DFT results

| crystal | case | theory | remark | initial-state contribution to the O 1s binding energy shift from the average over O atoms in the defect-free film [eV] | initial-state O 1s core-level binding energy shift relative to the same atom in the defect-free structure [eV] |
|---|---|---|---|---|---|
| a-InGaZnO4 at a low density of 5.53 g/cm³ | O atom (bonded to 1 Ga and 2 Zn; 3.59 Å from the defect) at an O vacancy holding one H (charge -1; as H on metal; the missing O was bonded to 2 In and 1 Zn; nearest metals In at 2.0 Å, In at 2.1 Å, Zn at 2.7 Å, Zn at 3.5 Å and In at 3.6 Å) | r²SCAN | not checked against measurements; a learned potential made the glass; it may ionize in a larger cell; metals trap two of the electrons, and in HSE06 such forms are almost never as stable as charge +1; without the cell's charged background, about 0.2 eV higher per unit of positive charge; with the core hole its sign may differ | -0.12 | -0.10 |